Simulation summary

formula	symmetry	case	method	defect formation energy [eV]
HfZrCN	P3m1	neutral Hf vacancy, 36-atom cell, from the pure elements	PET-OMat-S (machine-learned potential)	6.4
ordered Sn0.5Ge2Si0.5N4	Pm, #6	neutral interstitial copper atom, 28-atom simulation cell, with respect to the elemental phases	PET-OMAD-S (machine-learned potential)	1.2